Simulation summary

crystal  case  theory  remark  log10(k/s⁻¹) from the adsorbed state at 100 °C  log10(k/s⁻¹) from the adsorbed state at 200 °C  log10(k/s⁻¹) from the adsorbed state at 300 °C  log10(k/s⁻¹) from the adsorbed state at 400 °C
β-Si₃N₄(0001) terminated with 6.0 NH₂ and 6.0 NH groups per nm²  reaction Si-N-H* + Si2Cl6 → Si-N-Si(SiCl3)Cl2* + HCl (next cycle's ligand exchange; following N-H* + SiCl4 → N-SiCl3* + HCl and then N-SiCl3* + NH3 → N-SiCl2(NH2)* + HCl and then N-SiCl2(NH2)* + NH3 → N-SiCl(NH2)2* + HCl and then N-SiCl(NH2)2* + NH3 → N-Si(NH2)3* + HCl; the grafted Si is bonded to one NH of the surface; SiCl3 = trichlorosilyl), 1.50 nm² supercell  transition-state theory on r²SCAN+rVV10  this method missed its lab check on barriers; the products lie above the transition state  10.9  11.5  11.9  12.2
hydroxylated hexagonal La₂O₃(0001) at a coverage of 10.0 OH per nm²  reaction O-H* + WF6 → O-WF5* + HF (first ligand exchange), 1.20 nm² surface cell  transition-state theory on ωB97M-V//r²SCAN+rVV10  r2SCAN+rVV10 missed its lab check on barriers; a higher saddle may lie on the way; a more strongly bound state lies off this path; other bonds change too  -2.3  0.5  2.3  3.6